Calculated properties

| Formula | Space group | Method | Phonon thermal conductivity κph in the direction where it is highest, from the Boltzmann equation with r2SCAN at 300 K [W m-1 K-1] |
|---|---|---|---|
| tetragonal Zn5OS4 | No. 119 | r²SCAN | 17.36 |
| monoclinic Zn2HfO4 | No. 12 | r²SCAN | 16.76 |